PBEsol ΔSCF on r2SCAN+rVV10 geometries predicts that a surface Mg atom (bonded to 5 O, and to O of the adsorbate; 0.2 Å above the adsorbate-free surface's top heavy atom; one of 2 alike) beside intact adsorbed HCOOH on clean (100) surface of MgO (θ = 0.71 nm⁻²) (remark: at best metastable, as a reacted form is lower) has a Mg 2p3/2 relative binding energy (substrate line set to zero) of 0.50 eV.